{"formula": "La2 Nb1 O8 Ta1", "sg": "P2", "xc": "DFT (PBEsol)", "shortest distance from Nb to its first shell of neighbours [Å]": 1.855, "longest distance from Nb to its first shell of neighbours [Å]": 2.229}
{"formula": "As1 Nb2 P3 Ta2", "sg": "Cm", "xc": "DFT (PBEsol)", "shortest distance from Nb to its first shell of neighbours [Å]": 2.520, "longest distance from Nb to its first shell of neighbours [Å]": 2.590}
{"formula": "YNbO4", "sg": "P21/c", "xc": "DFT (PBEsol)", "shortest distance from Nb to its first shell of neighbours [Å]": 1.935, "longest distance from Nb to its first shell of neighbours [Å]": 2.042}
{"formula": "Nb2AsP", "sg": "Cm", "xc": "DFT (PBE)", "shortest distance from Nb to its first shell of neighbours [Å]": 2.531, "longest distance from Nb to its first shell of neighbours [Å]": 2.643}